Calculated properties

revTPSS gives BaPb2Te3 [P-3m1] (on the lattice of BaSn2Te3) a computed bandgap of 1.31 eV.

DFT (PBEsol) predicts that RbScS2 [R-3m] (with the lattice vectors of RbYS2) has a computed bandgap of 1.91 eV.

OFR2 gives Ni2AgIn [P4/mmm] a computed bandgap of 0.00 eV.

hybrid DFT (HSE06) predicts that Li2CaMgBr4Cl2 [P1] (-1% strain applied along the [010] axis) has a computed bandgap of 5.89 eV.